Calculated properties

N atom adsorbed on the Cu(111) surface / rev-vdW-DF2 / shortest interfacial N–Cu bond, adsorbate N to surface Cu 1.83 Å